Simulation summary

Compound	Symmetry	Functional	Largest eigenvalue of κ_lat (r2SCAN, phonon BTE, T = 300 K) [W/(m·K)]	Increase in lattice thermal conductivity on isotopic purification at 300 K (dispersion-corrected r2SCAN) [%]
Sb2TeCl	R-3m	r²SCAN+rVV10	2.33	0.52